Simulation summary

PBEsol run on SnMg3SeTe3 (Pmm2) finished: lowest optical phonon at the zone centre (negative if imaginary) = 13.50 cm⁻¹
HSE06 run on Al7PSb6 (I-4m2) finished: mean electron mass = 0.27 electron masses
PBEsol run on tetragonal CdAs2 (I4122, tetragonal), 1.5 GPa finished: lattice constant a = 7.849 Å, lattice constant c = 4.655 Å, density = 6.074 g/cm³, mean distance to the nearest neighbour = 2.520 Å, shortest distance from As to its first shell of neighbours = 2.449 Å, longest distance from As to its first shell of neighbours = 2.663 Å [expt.: CdAs2 (I4122) at ambient pressure: a = 7.95, c = 4.67 Å (powder, X-ray diffraction); CdAs2 (tetragonal, I4122) at ambient pressure: density = 5.64 g/cm³]
r2SCAN-L run on monoclinic Al6PtCuRu4 (C2/m, monoclinic) finished: volume = 13.4 Å³ per atom